Simulation summary

| Compound | System | Functional | Remark | Ni-N bond length within the adsorbate [Å] | N-O bond length within the adsorbate [Å] |
|---|---|---|---|---|---|
| NiCp(NO) adsorbed on Si-terminated NiSi2(111) precovered with 7.8 H per nm² | simulation cell of 1.15 nm² in the surface plane | rev-vdW-DF2 | the layer rearranges into a higher form than its reference, and a lower one may exist | 1.87 | 1.51 |